Compound  Symmetry  System  Theory  Remark  Result
interstitial C at the Σ23 (5 -14 3)/(-5 -13 6) asymmetric GB of bcc Mo, θ = 40.5°  -  number 17 of 82 candidate sites, most stable first, ranked by a machine-learned force field, solute areal density 0.66 nm⁻²  PBEsol + Landauer transport  the same calculation in r2SCAN missed its lab check on pure metals' clean boundaries  ΔRA relative to the clean boundary 0.060 fΩ m²; AR 0.952 fΩ m²; mean electron reflection probability for incidence from the (5 -14 3) grain 54.7 %; mean electron reflection probability for incidence from the (-5 -13 6) grain 54.2 %; Landauer G/A 0.5722 ×10¹⁵ S/m²
InGaZnO4  P2/m, no. 10  zinc antisite on the gallium site next to silicon substituting for gallium (ZnGa–SiGa), Ga and Zn ordered in rows, charge +1, spin 1/2, about C1 symmetry, nucleus: O with 1 Zn at 1.97 Å and 3 In at 2.16 to 2.18 Å, 2.88 Å from the atom with the most spin  PBEsol on HSE06 geometries  -  ¹⁷O isotropic hyperfine coupling constant -4.47 MHz; anisotropic part b of the ¹⁷O hyperfine interaction (A∥ = a_iso + 2b) -10.7 MHz; quadrupolar coupling constant χ of oxygen-17 -1.07 MHz; atomic spin population (Voronoi partitioning) 0.066 electrons